* hydroxylated (101) face of α-cristobalite SiO2 with 4.9 OH nm⁻² present as single silanols, band of the symmetric O-C stretch of CH bonded to two O (one mode per cell) at the reacting site after the step O-Ru(C5H5)* + HCOOH → O-Ru(O2CH)* + CpH (earlier: RuCp2 binds at O-H and loses Cp as CpH), 1.6 nm² cell: DFT-PBEsol (remark: not checked against measurements; the product may have lower forms) infrared intensity (per cell, field normal to the surface) 11 km/mol